When Fd-3m MgRh2O4(100) on Pm-3m BaSnO3(100) is calculated with r2SCAN+rVV10, the work of separation W_sep is 2.18 J m⁻², the shortest nearest-neighbour distance across the interface is 1.99 Å and the interface dipole Δ is 0.392 eV.
When Ni(100) on a BaSrTi2O6(110) [perovskite (100)] substrate is calculated with r2SCAN+rVV10, the shortest nearest-neighbour distance across the interface is 1.93 Å and the interface dipole Δ is 0.739 eV.
We ran r2SCAN on cubic BaTiO3 [Pm-3m] and found that its ΔH_f is -3.41 eV atom⁻¹. Measurements on BaTiO3 (P4mm) find a formation enthalpy of -1659.8 kJ/mol, or -3.4405 eV/atom (298 K).
We ran r2SCAN on tetragonal Al5Cu2Zr [I4/mmm] and found that its ΔH_f is -0.37 eV atom⁻¹.
We ran r2SCAN+rVV10 on cubic TaN(100) on a Fe2B(001) substrate and found that its work of separation W_sep is 3.86 J m⁻², its shortest nearest-neighbour distance across the interface is 1.51 Å and its contact potential difference Φ(TaN) − Φ(Fe2B) is -2.64 eV.
We ran r2SCAN+rVV10 with HSE06 band edges on ZrOS(100) covered by PbZrO3(001) and found that its valence band lineup (PbZrO3 measured from ZrOS) is -0.912 eV and its conduction band lineup (PbZrO3 measured from ZrOS) is -0.861 eV.
When Y2BiO2(101) on a Dy2O3(110) substrate is calculated with r2SCAN+rVV10, the shortest nearest-neighbour distance across the interface is 2.12 Å and the interface dipole Δ is 0.124 eV.
When SiTe2(01-11) on a CdP2(100) substrate is calculated with r2SCAN+rVV10 (remark: this method failed a lab check: work of separation), the work of separation W_sep is 0.508 J m⁻².
We ran r2SCAN+rVV10 on monoclinic MoO2(10-1) on a Sb2Te2Se(0001) substrate and found that its shortest nearest-neighbour distance across the interface is 3.01 Å and its interface dipole Δ is -0.0961 eV.
We ran r2SCAN+rVV10 on BaTe(100) on a Si(110) substrate, coincidence cell 2 and found that its work of separation W_sep is 0.636 J m⁻², its shortest nearest-neighbour distance across the interface is 2.73 Å and its interface dipole Δ is -2.13 eV.
When Fe(100) on a cubic CdS(100) substrate, coincidence cell 2 is calculated with r2SCAN+rVV10, the shortest nearest-neighbour distance across the interface is 2.33 Å and the interface dipole Δ is -2.26 eV.
We ran r2SCAN+rVV10 on Ca4P2O(001) on a CaF2(111) substrate and found that its work of separation W_sep is 0.607 J m⁻², its shortest nearest-neighbour distance across the interface is 2.25 Å and its interface dipole Δ is 0.349 eV.
We ran r2SCAN+rVV10 on Fm-3m Au(110) on P63/mmc Mg3BN3(10-12) and found that its shortest nearest-neighbour distance across the interface is 2.10 Å and its interface dipole Δ is 0.0710 eV.
We ran r2SCAN+rVV10 on Fddd TiSi2(010) on P63mc BeO(11-20) (remark: this method failed a lab check: work of separation) and found that its work of separation W_sep is 0.632 J m⁻².
When monolayer BN stacked on monolayer PtO2 is calculated with HSE06 with r2SCAN's spin-orbit shift, the calculated E_g(PtO2) is 3.43 eV and the calculated E_g(BN) is 5.65 eV.
We ran r2SCAN+rVV10 on Cmcm NiB(010) on P42/mnm GeO2(100) (remark: this method failed a lab check: work of separation) and found that its work of separation W_sep is 0.686 J m⁻².
When Fm-3m Cu(111) on R-3m KYS2(0001), fit 4 is calculated with r2SCAN+rVV10, the shortest nearest-neighbour distance across the interface is 3.17 Å and the interface dipole Δ is 2.60 eV.
We ran r2SCAN+rVV10 on Ca(100) on an InNbO4(110) substrate (remark: this method failed a lab check: work of separation) and found that its work of separation W_sep is 2.85 J m⁻².
We ran r2SCAN+rVV10 on P21/c XeF4(11-1) on P63/mmc AgCoO2(0001) and found that its work of separation W_sep is 1.83 J m⁻², its shortest nearest-neighbour distance across the interface is 2.10 Å and its interface dipole Δ is 2.32 eV.
We ran r2SCAN on tetragonal Co4Ta4Si7 [I4/mmm] (remark: the magnetic order is undecided) and found that its max. atomic moment is 0.19 μ_B, its magnetisation μ_0M is 0.00 T, its magnitude of the spin polarisation of the Fermi-level density of states is 0.00 % and its energetic preference for ferromagnetism over the lowest-lying alternative ordering is -2 meV per magnetic atom.
When CsF(100) on a CsAu(100) substrate is calculated with r2SCAN+rVV10, the work of separation W_sep is 0.249 J m⁻², the shortest nearest-neighbour distance across the interface is 2.89 Å and the interface dipole Δ is 0.358 eV.
We ran r2SCAN+rVV10 on Al(100) on a CdGeAs2(110) substrate (remark: this method failed a lab check: work of separation) and found that its work of separation W_sep is 1.09 J m⁻².
We ran r2SCAN+rVV10 on PtIn2(110) on a PtSi(101) substrate and found that its work of separation W_sep is 2.28 J m⁻², its shortest nearest-neighbour distance across the interface is 2.46 Å and its contact potential difference Φ(PtIn2) − Φ(PtSi) is -0.698 eV.
We ran r2SCAN+rVV10 on P2/c GdTaO4(001) on Pnnm OsAs2(010) and found that its work of separation W_sep is 0.534 J m⁻², its shortest nearest-neighbour distance across the interface is 2.20 Å and its interface dipole Δ is -0.465 eV.